First-principles data

Task: estimate the r²SCAN result for an O atom (bonded to 3 In; 2.25 Å from the defect) at an O vacancy (charge +2; the missing O was bonded to 3 In and 1 Ga; nearest metals In at 2.0 Å, In at 2.2 Å, Ga at 2.8 Å, In at 2.8 Å and In at 3.5 Å) in amorphous InGaZnO4 (cooled at 270 K/ps) (remark: not checked against measurements; a learned potential made the glass; the structure isn't a minimum in HSE06; includes a lasting rearrangement of the glass; without the cell's charged background, about 0.2 eV higher per unit of positive charge; with the core hole its sign may differ).
Answer: O 1s binding energy shift in the initial-state approximation, relative to the O mean in the pristine film 0.07 eV and initial-state O 1s core-level binding energy shift relative to the same atom in the defect-free structure 0.11 eV